Computed values

[HSE06 on r2SCAN geometries] InGaZnO4 quenched into the amorphous state at 3 K ps⁻¹, In atom (bonded to 6 O; 2.66 Å from the defect) at interstitial H (charge +1; as a hydroxyl; nearest metals Zn at 2.4 Å, In at 2.6 Å, In at 2.7 Å, In at 2.8 Å and In at 2.8 Å) (remark: such values missed their lab check, which had only other elements; a learned potential made the glass): quadrupole coupling constant C_Q of ¹¹⁵In = -186 MHz
[HSE06 on r2SCAN geometries] amorphous In-Zn mixed oxide with a molar In-to-Zn ratio of 1:1, In atom (bonded to 5 O; to 6 O without the defect; 2.69 Å from the defect) at an O vacancy holding one H (charge +1; as H on metal; the missing O was bonded to 3 In and 1 Zn; nearest metals Zn at 1.9 Å, In at 2.2 Å, In at 2.6 Å, In at 2.7 Å and Zn at 2.7 Å) (remark: such values missed their lab check, which had only other elements; a learned potential made the glass; the sign means little, as η is near 1): quadrupole coupling constant C_Q of ¹¹⁵In = 216 MHz
[r2SCAN meta-GGA] amorphous mixed oxide of indium, gallium and zinc in the atomic proportions 10:1:1, In atom (bonded to 6 O; 3.79 Å from the defect) at interstitial H (charge -1; as a hydroxyl; nearest metals In at 2.6 Å, In at 2.7 Å, In at 2.7 Å, In at 2.8 Å and In at 2.9 Å) (remark: such values missed their lab check, which had only other elements; a learned potential made the glass; it may ionize in a larger cell; metals trap two of the electrons, and in HSE06 such forms are almost never as stable as charge +1): quadrupole coupling constant C_Q of ¹¹⁵In = 164 MHz, η_Q = 0.86
[LAK on r2SCAN geometries] amorphous In-Ga-Zn oxide (In:Ga:Zn = 2:1:2), In atom (bonded to 5 O; 3.06 Å from the defect) at an O vacancy (charge +2; the missing O was bonded to 2 In and 1 Zn; nearest metals In at 2.3 Å, In at 2.4 Å, Zn at 2.8 Å, In at 2.8 Å and In at 3.1 Å) (remark: such values missed their lab check, which had only other elements; a learned potential made the glass): quadrupole coupling constant C_Q of ¹¹⁵In = -228 MHz
[LAK on r2SCAN geometries] amorphous In-Ga mixed oxide with a molar In-to-Ga ratio of 1:1, In atom (bonded to 6 O; 3.88 Å from the defect) at an O vacancy holding two H (charge 0; as two H on metals; the missing O was bonded to 1 In and 2 Ga; nearest metals Ga at 1.8 Å, In at 2.1 Å, Ga at 2.9 Å, Ga at 3.0 Å and Ga at 3.3 Å) (remark: such values missed their lab check, which had only other elements; a learned potential made the glass; includes a lasting rearrangement of the glass): quadrupole coupling constant C_Q of ¹¹⁵In = -237 MHz
[HSE06 on r2SCAN geometries] amorphous In-Zn mixed oxide with a molar In-to-Zn ratio of 2:1, In atom (bonded to 5 O; to 4 O without the defect; 2.59 Å from the defect) at interstitial H (charge +1; as a hydroxyl; nearest metals In at 2.6 Å, Zn at 2.6 Å, In at 2.7 Å, In at 3.1 Å and In at 3.2 Å) (remark: such values missed their lab check, which had only other elements; a learned potential made the glass; includes a lasting rearrangement of the glass): quadrupole coupling constant C_Q of ¹¹⁵In = -121 MHz
[HSE06 on r2SCAN geometries] amorphous mixed oxide of indium, gallium and zinc in the atomic proportions 2:2:1, In atom (neighbours O at 2.13, 2.14, 2.16, 2.22 and 2.25 Å; H at 1.87 Å; nearest metal Ga at 3.07 Å; 1.87 Å from the defect) at interstitial H (charge -1; as H on metal; nearest metals In at 1.9 Å, In at 2.0 Å, In at 2.8 Å, In at 3.1 Å and In at 3.4 Å) (remark: such values missed their lab check, which had only other elements; a learned potential made the glass; usually not the lowest form at this charge; the sign means little, as η is near 1): quadrupole coupling constant C_Q of ¹¹⁵In = 126 MHz, η_Q = 0.96
[HSE06 on r2SCAN geometries] amorphous mixed oxide of indium, gallium and zinc in the atomic proportions 3:1:1, In atom (bonded to 5 O at 2.03 to 2.30 Å), pristine structure from quench run 4 (remark: such values missed their lab check, which had only other elements; a learned potential made the glass): quadrupole coupling constant C_Q of ¹¹⁵In = -213 MHz
[r2SCAN meta-GGA] amorphous mixed oxide of indium, gallium and zinc in the atomic proportions 4:1:1, In atom (bonded to 5 O and 1 H; to 5 O without the defect; 2.11 Å from the defect) at an O vacancy holding two H (charge +2; as one H on metal and a hydroxyl; the missing O was bonded to 3 In and 1 Zn; nearest metals Zn at 1.9 Å, In at 2.1 Å, In at 2.2 Å, In at 2.4 Å and In at 3.6 Å) (remark: such values missed their lab check, which had only other elements; a learned potential made the glass): quadrupole coupling constant C_Q of ¹¹⁵In = 216 MHz, η_Q = 0.76
[HSE06 on r2SCAN geometries] a-In2O3, In atom (bonded to 5 O; 2.23 Å from the defect) at an O vacancy (charge 0; the missing O was bonded to 4 In; nearest metals In at 1.6 Å, In at 1.8 Å, In at 2.2 Å, In at 2.5 Å and In at 3.6 Å) (remark: such values missed their lab check, which had only other elements; a learned potential made the glass): quadrupole coupling constant C_Q of ¹¹⁵In = -164 MHz
[HSE06 on r2SCAN geometries] amorphous mixed oxide of indium, gallium and zinc in the atomic proportions 1:1:4, In atom (with a share of the trapped electrons; neighbours O at 2.17, 2.17 and 2.43 Å; nearest metal Zn at 2.70 Å; 1.08 Å from the defect) at an O vacancy (charge 0; the missing O was bonded to 1 In, 1 Ga and 1 Zn; nearest metals In at 1.1 Å, Zn at 1.8 Å, Ga at 2.9 Å, Zn at 3.1 Å and Zn at 3.3 Å) (remark: such values missed their lab check, which had only other elements; a learned potential made the glass): quadrupole coupling constant C_Q of ¹¹⁵In = -385 MHz, η_Q = 0.87
[HSE06 on r2SCAN geometries] amorphous mixed oxide of indium, gallium and zinc in the atomic proportions 4:2:3, In atom (with a share of the trapped electrons; neighbours O at 2.10, 2.18, 2.21 and 2.37 Å; nearest metal Ga at 3.13 Å; 1.67 Å from the defect) at an O vacancy (charge 0; the missing O was bonded to 2 In, 1 Ga and 1 Zn; nearest metals In at 1.7 Å, Zn at 1.9 Å, In at 2.5 Å, Ga at 2.6 Å and Zn at 3.5 Å) (remark: such values missed their lab check, which had only other elements; a learned potential made the glass; it may ionize in a larger cell): quadrupole coupling constant C_Q of ¹¹⁵In = -236 MHz, η_Q = 0.81
[LAK on r2SCAN geometries] amorphous mixed oxide of indium, gallium and zinc in the atomic proportions 5:1:3, In atom (neighbours O at 2.13, 2.23, 2.24, 2.25, 2.26 and 2.29 Å; nearest metal Ga at 3.34 Å; 2.57 Å from the defect) at interstitial H (charge +1; as a hydroxyl; nearest metals In at 2.6 Å, Zn at 2.6 Å, In at 2.6 Å, In at 2.6 Å and In at 2.7 Å) (remark: such values missed their lab check, which had only other elements; a learned potential made the glass): quadrupole coupling constant C_Q of ¹¹⁵In = 128 MHz, η_Q = 0.19
[HSE06 on r2SCAN geometries] amorphous mixed oxide of indium, gallium and zinc in the atomic proportions 2:1:3, In atom (bonded to 5 O; 2.61 Å from the defect) at an O vacancy holding one H (charge +1; as H on metal; the missing O was bonded to 1 In, 2 Ga and 1 Zn; nearest metals Ga at 1.8 Å, Zn at 2.0 Å, Ga at 2.3 Å, In at 2.6 Å and In at 3.3 Å) (remark: such values missed their lab check, which had only other elements; a learned potential made the glass): quadrupole coupling constant C_Q of ¹¹⁵In = 268 MHz
[HSE06 on r2SCAN geometries] amorphous In-Ga mixed oxide with a molar In-to-Ga ratio of 3:1, In atom (bonded to 5 O; to 6 O without the defect; 2.45 Å from the defect) at an O vacancy (charge 0; the missing O was bonded to 3 In and 1 Ga; nearest metals Ga at 1.5 Å, In at 1.8 Å, In at 2.4 Å, In at 3.3 Å and Ga at 3.3 Å) (remark: such values missed their lab check, which had only other elements; a learned potential made the glass): quadrupole coupling constant C_Q of ¹¹⁵In = 142 MHz
[HSE06 on r2SCAN geometries] amorphous In-Zn mixed oxide with a molar In-to-Zn ratio of 1:3, In atom (bonded to 6 O; 3.95 Å from the defect) at an O vacancy holding two H (charge +2; as one H on metal and a hydroxyl; the missing O was bonded to 1 In and 3 Zn; nearest metals Zn at 2.0 Å, Zn at 2.3 Å, Zn at 2.4 Å, In at 2.4 Å and Zn at 3.2 Å) (remark: such values missed their lab check, which had only other elements; a learned potential made the glass): quadrupole coupling constant C_Q of ¹¹⁵In = -134 MHz